LDA gives rutile-type TiO2 ((110) film at -1% biaxial strain, space group Cmmm, the ideal rutile cell's axes a ≤ b) (remark: the same calculation in PBEsol on the r2SCAN+rVV10 structure missed its lab check; its symmetry isn't settled) an optical dielectric constant along the a axis of 7.41, an ε^∞_bb of 7.41 and a high-frequency dielectric constant along c of 8.79.

LDA gives an anatase TiO2 supercell of 8 formula units with 2 Ti replaced by Al and 1 O vacancy (lowest arrangement found, (101) film at +2% biaxial strain, space group P-1, the ideal anatase cell's axes) (remark: the same calculation in PBEsol on the r2SCAN+rVV10 structure missed its lab check; for one orientation of the dopants) an optical dielectric constant along the a axis of 5.66, an ε^∞_bb of 5.58 and a high-frequency dielectric constant along c of 5.60.

PBEsol on r²SCAN+rVV10 geometries gives TiO2 (anatase, 8 f.u.) with Ca on 1 of the Ti sites and F on 2 of the O sites (most stable of the configurations tested, unstressed P-42m structure, axes as in ideal anatase with a ≤ b) (remark: this method missed its lab check) an optical dielectric constant along the a axis of 5.59, an ε^∞_bb of 5.59 and a high-frequency dielectric constant along c of 5.26.

LDA gives perovskite-phase LaLuO3 (pseudomorphic (001) layer, equibiaxial strain +2%, crystal symmetry P21/m, pseudocubic axis convention a ≤ b) (remark: the same calculation in PBEsol on the r2SCAN+rVV10 structure missed its lab check) an optical dielectric constant along the a axis of 4.72, an ε^∞_bb of 4.50 and a high-frequency dielectric constant along c of 4.69.

PBEsol on r²SCAN+rVV10 geometries predicts that perovskite SrTiO3 with 3 Hf for Ti in 8 formula units (one quasi-random cell, stress-free, space group P1, pseudocubic axes a ≤ b ≤ c) (remark: this method missed its lab check) has an optical dielectric constant along the a axis of 5.32, an ε^∞_bb of 5.33 and a high-frequency dielectric constant along c of 5.37.

LDA predicts that rock-salt MgO with 12 Be for Mg in 16 formula units (lowest arrangement found, stress-free, space group I4132, pseudocubic axes a ≤ b ≤ c) (remark: the same calculation in PBEsol on the r2SCAN+rVV10 structure missed its lab check; the rock-salt cell is probably only metastable; the structure is a saddle, not a minimum) has an optical dielectric constant along the a axis of 3.54, an ε^∞_bb of 3.54 and a high-frequency dielectric constant along c of 3.54.

GGA-PBEsol predicts that rutile TiO2–SiO2 with (101) superlattice ordering (1/1 cation-layer stacking, stress-free, P21 symmetry, ideal rutile axes) (remark: the same calculation in PBEsol on the r2SCAN+rVV10 structure missed its lab check) has an optical dielectric constant along the a axis of 5.50, an ε^∞_bb of 5.47 and a high-frequency dielectric constant along c of 6.27.

GGA-PBEsol predicts that rutile TiO2–SiO2 with (101) superlattice ordering (1/3 cation-layer stacking, stress-free, P21 symmetry, ideal rutile axes) (remark: the same calculation in PBEsol on the r2SCAN+rVV10 structure missed its lab check) has an optical dielectric constant along the a axis of 4.57, an ε^∞_bb of 4.57 and a high-frequency dielectric constant along c of 4.78.